First-principles data

* rhombohedral Hf2V3Ni (space group R-3m): HSE06 enthalpy of formation -0.1 eV/atom
* orthorhombic Al2ZrO5 (space group Cmcm), +0.5% (001) biaxial strain: GW (G0W0 from r2SCAN) calculated lowest direct bandgap 7.267 eV
* K2NiF4-type Ba2SnO4: DD-RSH-CAM calculated energy gap 5.6 eV
* LiTiRhPb (space group F-43m), on the lattice of LiZrRhPb: BLYP (remark: without LO-TO splitting) highest optical phonon frequency at Γ 299 cm-1